Computed values

Within RPBE//r2SCAN+rVV10, the removal of one surface atom as SiF4(g) on H-terminated Si(110) (one H per top Si atom) with 3.2 HF per nm² adsorbed (1.25 nm² surface cell) (remark: not checked against measurements; a rebuilt layer, which a real surface needn't reach; an upper bound) is found to have a ΔE_rem (minimum over sites found, any ligands supplied by the surface) of 0.84 eV.